- tetragonal In5RhBa (No. 123): r²SCAN Fermi-level DOS projected onto Ba 5d orbitals (per eV per Ba atom) 0.39, Fermi-level DOS projected onto Rh 4d orbitals (per eV per Rh atom) 0.32, Fermi-level DOS projected onto In 5s orbitals (per eV per In atom) 0.039, Fermi-level DOS projected onto In 5p orbitals (per eV per In atom) 0.25
- monoclinic TaFeTe4 (No. 12): r2SCAN+rVV10 Fermi-level DOS projected onto Fe 3d orbitals (per eV per Fe atom) 0.27, Fermi-level DOS projected onto Ta 5d orbitals (per eV per Ta atom) 0.36, Fermi-level DOS projected onto Te 5s orbitals (per eV per Te atom) 0.007, Fermi-level DOS projected onto Te 5p orbitals (per eV per Te atom) 0.18
- hexagonal AlScY (No. 189): r²SCAN Fermi-level DOS projected onto Y 4d orbitals (per eV per Y atom) 0.81, Fermi-level DOS projected onto Sc 3d orbitals (per eV per Sc atom) 0.97, Fermi-level DOS projected onto Al 3p orbitals (per eV per Al atom) 0.31
- monoclinic LaSrI2Br2 (No. 15): r2SCAN+rVV10 Fermi-level DOS projected onto Sr 4d orbitals (per eV per Sr atom) 0.016, Fermi-level DOS projected onto La 5d orbitals (per eV per La atom) 0.29, Fermi-level DOS projected onto La 4f orbitals (per eV per La atom) 0.22, Fermi-level DOS projected onto I 5p orbitals (per eV per I atom) 0.004, Fermi-level DOS projected onto Br 4p orbitals (per eV per Br atom) 0.003
- monoclinic Sc6SbP3S2 (No. 12): r²SCAN Fermi-level DOS projected onto Sc 3d orbitals (per eV per Sc atom) 0.52, Fermi-level DOS projected onto Sb 5s orbitals (per eV per Sb atom) 0.002, Fermi-level DOS projected onto Sb 5p orbitals (per eV per Sb atom) 0.13, Fermi-level DOS projected onto P 3p orbitals (per eV per P atom) 0.061, Fermi-level DOS projected onto S 3p orbitals (per eV per S atom) 0.057
- monoclinic Zn2AuMg8 (No. 12): r²SCAN Fermi-level DOS projected onto Au 5d orbitals (per eV per Au atom) 0.028, Fermi-level DOS projected onto Zn 3d orbitals (per eV per Zn atom) 0.004
- tetragonal Ga4Yb (No. 139): r²SCAN Fermi-level DOS projected onto Yb 5d orbitals (per eV per Yb atom) 0.14, Fermi-level DOS projected onto Yb 4f orbitals (per eV per Yb atom) 0.39, Fermi-level DOS projected onto Ga 4s orbitals (per eV per Ga atom) 0.047, Fermi-level DOS projected onto Ga 4p orbitals (per eV per Ga atom) 0.13
- monoclinic La3O2Se2 (No. 12): r²SCAN Fermi-level DOS projected onto La 5d orbitals (per eV per La atom) 0.51, Fermi-level DOS projected onto La 4f orbitals (per eV per La atom) 0.087, Fermi-level DOS projected onto O 2p orbitals (per eV per O atom) 0.033, Fermi-level DOS projected onto Se 4p orbitals (per eV per Se atom) 0.028
- tetragonal Pt2RhNi (No. 139): r²SCAN Fermi-level DOS projected onto Ni 3d orbitals (per eV per Ni atom) 1.37, Fermi-level DOS projected onto Rh 4d orbitals (per eV per Rh atom) 1.16, Fermi-level DOS projected onto Pt 5d orbitals (per eV per Pt atom) 0.89
- Y2Pt2BiSb (Pm): r²SCAN Fermi-level DOS projected onto Y 4d orbitals (per eV per Y atom) 0.006, Fermi-level DOS projected onto Pt 5d orbitals (per eV per Pt atom) 0.00, Fermi-level DOS projected onto Bi 6s orbitals (per eV per Bi atom) 0.00, Fermi-level DOS projected onto Bi 6p orbitals (per eV per Bi atom) 0.002, Fermi-level DOS projected onto Sb 5s orbitals (per eV per Sb atom) 0.00, Fermi-level DOS projected onto Sb 5p orbitals (per eV per Sb atom) 0.002
- Na2CeHfSe4 (P2/m): r2SCAN+rVV10 Fermi-level DOS projected onto Ce 5d orbitals (per eV per Ce atom) 0.57, Fermi-level DOS projected onto Ce 4f orbitals (per eV per Ce atom) 0.65, Fermi-level DOS projected onto Hf 5d orbitals (per eV per Hf atom) 1.55, Fermi-level DOS projected onto Se 4p orbitals (per eV per Se atom) 0.079
- orthorhombic Zn6CuV (No. 38): r²SCAN Fermi-level DOS projected onto V 3d orbitals (per eV per V atom) 0.93, Fermi-level DOS projected onto Cu 3d orbitals (per eV per Cu atom) 0.074, Fermi-level DOS projected onto Zn 3d orbitals (per eV per Zn atom) 0.007
- tetragonal Ir3Mn (No. 139): r²SCAN Fermi-level DOS projected onto Mn 3d orbitals (per eV per Mn atom) 0.62, Fermi-level DOS projected onto Ir 5d orbitals (per eV per Ir atom) 0.87
- A-site-ordered perovskite YCu3Mn4O12 (Im-3): r2SCAN+U Fermi-level DOS projected onto Y 4d orbitals (per eV per Y atom) 0.009, Fermi-level DOS projected onto Cu 3d orbitals (per eV per Cu atom) 0.10, Fermi-level DOS projected onto Mn 3d orbitals (per eV per Mn atom) 0.43, Fermi-level DOS projected onto O 2p orbitals (per eV per O atom) 0.083
- tetragonal Al4ZnAg3Ba2 (No. 115): r²SCAN Fermi-level DOS projected onto Ba 5d orbitals (per eV per Ba atom) 0.84, Fermi-level DOS projected onto Ag 4d orbitals (per eV per Ag atom) 0.073, Fermi-level DOS projected onto Zn 3d orbitals (per eV per Zn atom) 0.016, Fermi-level DOS projected onto Al 3p orbitals (per eV per Al atom) 0.88
- tetragonal La5BaTe8 (No. 82): r2SCAN+rVV10 Fermi-level DOS projected onto Ba 5d orbitals (per eV per Ba atom) 0.38, Fermi-level DOS projected onto La 5d orbitals (per eV per La atom) 1.11, Fermi-level DOS projected onto La 4f orbitals (per eV per La atom) 0.35, Fermi-level DOS projected onto Te 5s orbitals (per eV per Te atom) 0.012, Fermi-level DOS projected onto Te 5p orbitals (per eV per Te atom) 0.067